Calculated properties

With r²SCAN+D3(BJ), we obtain for InGaAl2Sb4 (space group No. 1) (P1 order with 54% unlike pairs) (remark: doubtful: it includes the strain energy of another functional's geometry) an energy relative to the Cm ordering with 46% unlike pairs of 5.418 meV atom⁻¹.